Computed values

crystal, case, method, remark, shortest aluminum–selenium distance for 4-coordinate aluminum [angstrom], longest Al–Se contact around Al in 4-fold coordination [angstrom], shortest gallium–selenium distance for 6-coordinate gallium [angstrom], longest Ga–Se contact around Ga in 6-fold coordination [angstrom]
α-In2Se3-type AlGaSe3 monolayer ordered Se-Al-Se-Ga-Se upward, "the polar form is the one with its fourfold metal below, uniform polarization reversal at fixed lattice, at the transition state", r2SCAN+rVV10, not checked against measurements, 2.29, 2.45, 2.44, 3.05